DFT results

The recoil ejection of AlF from the surface of pristine Al(111) after an uptake of 4.8 F atoms nm⁻² (9.877 eV center-of-mass recoil of AlF along the outward normal, with its Al atom 1.63 Å below the highest atom and 3 Al-F bonds to the substrate, cell area 0.83 nm², T = 0 K, one trajectory) was studied in r²SCAN molecular dynamics, where its maximum attractive force on the departing AlF equals 6.80 eV/Å, its outward normal displacement Δz of AlF at the force maximum equals 0.76 Å, its AlF desorption angle, measured from the normal as it comes clear equals 6 deg, its in-plane centre-of-mass kinetic energy of the AlF group as it comes free equals 0.01 eV, its E_kin (rot. + vib.) of the outgoing AlF as it escapes the surface equals 0.02 eV and its kinetic energy Ek of the slab as the AlF comes free of the surface equals 3.91 eV.